We ran r2SCAN on rhombohedral SrGePN3 (R-3m) and found that its formation energy from the elements is -0.67 eV atom⁻¹.
We ran r2SCAN on monoclinic Ca2Fe2TaN5 (P21) and found that its formation energy from the elements is -0.90 eV atom⁻¹.